* ordered Mg₀.₂₅Cd₀.₇₅Te [P-43m]: r2SCAN+rVV10 highest phonon frequency 263 cm-1, highest longitudinal phonon frequency at gamma 263 cm-1, mean phonon frequency 116 cm-1, Debye temperature of the mean phonon frequency 223 K, widest phonon gap 87 cm-1, zero point energy 21.6 meV/atom
* ordered In₀.₂₅Al₀.₇₅N [Cm]: r2SCAN meta-GGA isochoric specific heat at 298 K 0.516 J/(g K)
* Ba₃Rh₂HfO₉ [P-3m1]: r2SCAN meta-GGA mean on site force constant (Ba) 110 N/m, mean on site force constant (Rh) 429 N/m, mean on site force constant (Hf) 294 N/m, mean on site force constant (O) 149 N/m
* CuMgO₂ [I4₁/amd], calculated at 300 K: r2SCAN meta-GGA lattice thermal conductivity (a) 22 W/(m K), lattice thermal conductivity (b) 22 W/(m K), lattice thermal conductivity (c) 8.3 W/(m K)